VSe4 [C2/c], (11-1)-oriented surface, terminated by 2 Se, with Se beneath by r2SCAN+rVV10 -> magnetic moment within the atomic spheres of the uppermost V atoms 1.18 μ_B
GdNi4B [P6/mmm], (10-11)-oriented surface, terminated by a half-occupied layer of Gd, with Ni beneath by r2SCAN -> magnetic moment within the atomic spheres of the uppermost Gd atoms 7.06 μ_B
CuSeO4·5H2O [P-1], (011) surface, ending in O (out of OH2) over 2 H (out of OH2) and H by r2SCAN+rVV10 -> magnetic moment within the atomic spheres of the uppermost Cu atoms 0.74 μ_B
NiGeO3 [R-3], (0001)-oriented surface, Ni-terminated, with 3 O beneath by r2SCAN+U -> magnetic moment within the atomic spheres of the uppermost Ni atoms 1.61 μ_B
YbB2 [P6/mmm], (0001)-oriented surface, terminated by a half-occupied layer of Yb, with 2 B beneath by r2SCAN -> magnetic moment within the atomic spheres of the uppermost Yb atoms 0.13 μ_B
MgFeAlO4 [P4_122], (100)-oriented surface, terminated by a half-occupied layer of Fe, with 2 O beneath by r2SCAN+U -> magnetic moment within the atomic spheres of the uppermost Fe atoms 3.63 μ_B
HfMnSi [Pnma], (101)-oriented surface, HfSi-terminated, with Hf beneath by r2SCAN -> magnetic moment within the atomic spheres of the uppermost Mn atoms 3.33 μ_B
EuAuSb [P6_3/mmc], (10-10)-oriented surface, terminated by a half-occupied layer of Eu, with AuSb beneath by r2SCAN+rVV10 -> magnetic moment within the atomic spheres of the uppermost Eu atoms 6.89 μ_B
GdRhSi [Pnma], (001)-oriented surface, terminated by a half-occupied layer of Si, with a half-occupied layer of Rh, a half-occupied layer of Rh, a half-occupied layer of Si and Gd beneath by r2SCAN -> magnetic moment within the atomic spheres of the uppermost Gd atoms 7.10 μ_B
K2Na2IrO4 [P2_1/c], (001)-oriented surface, terminated by a half-occupied layer of K, with O, Na2O, KIrO, O, O, KIrO, Na2O, O and 2 K beneath by r2SCAN -> magnetic moment within the atomic spheres of the uppermost Ir atoms 1.15 μ_B
EuBN2 [R-3c], (11-20)-oriented surface, N-terminated, with 2 Eu beneath by r2SCAN -> magnetic moment within the atomic spheres of the uppermost Eu atoms 6.30 μ_B
CuMnO2 [C2/m], (31-1) surface, ending in CuMnO2 over CuMnO2 by r2SCAN+U -> magnetic moment within the atomic spheres of the uppermost Mn atoms 3.30 μ_B
Fe6GaSi [P4/mmm], (101) surface, ending in half a plane of Fe over 2 Fe and GaSi by r2SCAN -> magnetic moment within the atomic spheres of the uppermost Fe atoms 2.85 μ_B
CaFe2P2 [I4/mmm], (101)-oriented surface, P-terminated, with Fe beneath by r2SCAN -> magnetic moment within the atomic spheres of the uppermost Fe atoms 2.54 μ_B
CoHfF6 [R-3m], (01-12)-oriented surface, terminated by a half-occupied layer of F, with CoHfF4 beneath by r2SCAN+U -> magnetic moment within the atomic spheres of the uppermost Co atoms 2.62 μ_B
Ti2VO6 [P4_2/mnm], (101)-oriented surface, terminated by a half-occupied layer of V, with O beneath by r2SCAN+U -> magnetic moment within the atomic spheres of the uppermost V atoms 0.70 μ_B
monoclinic NiWO4, (010)-oriented surface, terminated by 2 O, with Ni beneath by r2SCAN+U -> magnetic moment within the atomic spheres of the uppermost Ni atoms 1.65 μ_B
Sr2Cu(PO4)2 [C2/m], (20-1)-oriented surface, Sr-terminated, with O beneath by r2SCAN -> magnetic moment within the atomic spheres of the uppermost Cu atoms 0.69 μ_B
Fe(TeO3)F [P2_1/c], (001)-oriented surface, F-terminated, with FeO beneath by r2SCAN+U -> magnetic moment within the atomic spheres of the uppermost Fe atoms 3.73 μ_B
V4MoFe [P4/mmm], (100)-oriented surface, terminated by a half-occupied layer of V2Fe, with V2Mo beneath by r2SCAN -> magnetic moment within the atomic spheres of the uppermost V atoms 1.56 μ_B, magnetic moment within the atomic spheres of the uppermost Fe atoms 2.97 μ_B
CaMg2Ni9 [R-3m], (10-11) surface, ending in half a plane of Ca over Ni by r2SCAN -> magnetic moment within the atomic spheres of the uppermost Ni atoms 0.63 μ_B
YCu7O12 [Im-3], (100) surface, ending in half a plane of Cu over 2 O by r2SCAN -> magnetic moment within the atomic spheres of the uppermost Cu atoms 0.23 μ_B
Ga2VO4 [Imma], (101)-oriented surface, terminated by a half-occupied layer of V, with Ga beneath by r2SCAN -> magnetic moment within the atomic spheres of the uppermost V atoms 2.07 μ_B
K2IrF6 [P-3m1], (0001)-oriented surface, K-terminated, with 3 F beneath by r2SCAN -> magnetic moment within the atomic spheres of the uppermost Ir atoms 0.52 μ_B
CoPd3Cu2 [P4/mmm], (103)-oriented surface, CoPd3Cu2-terminated, with CoPd3Cu2 beneath by r2SCAN -> magnetic moment within the atomic spheres of the uppermost Co atoms 2.26 μ_B
GdTi6Sn4 [R-3m], (01-12)-oriented surface, Sn-terminated, with 2 Ti beneath by r2SCAN -> magnetic moment within the atomic spheres of the uppermost Ti atoms 1.27 μ_B, magnetic moment within the atomic spheres of the uppermost Gd atoms 7.10 μ_B
scheelite-type YCrO4, (001)-oriented surface, terminated by 2 O, with YCr beneath by r2SCAN+U -> magnetic moment within the atomic spheres of the uppermost Cr atoms 0.79 μ_B
GdSnO [P4/nmm], (100) surface, ending in half a plane of GdSnO over GdSnO by r2SCAN -> magnetic moment within the atomic spheres of the uppermost Gd atoms 6.81 μ_B
VNiSi [Pnma], (100)-oriented surface, V-terminated, with Ni beneath by r2SCAN -> magnetic moment within the atomic spheres of the uppermost V atoms 2.08 μ_B
Ruddlesden-Popper Sr3Fe2O6, (001)-oriented surface, O-terminated, with Sr beneath by r2SCAN+U -> magnetic moment within the atomic spheres of the uppermost Fe atoms 3.69 μ_B
CeAg2Ge2 [I4/mmm], (103)-oriented surface, Ag-terminated, with Ge beneath by r2SCAN -> magnetic moment within the atomic spheres of the uppermost Ce atoms 0.96 μ_B
NiCr2Se4 [C2/m], (40-1)-oriented surface, terminated by a half-occupied layer of Ni, with Se beneath by r2SCAN -> magnetic moment within the atomic spheres of the uppermost Ni atoms 0.96 μ_B, magnetic moment within the atomic spheres of the uppermost Cr atoms 2.71 μ_B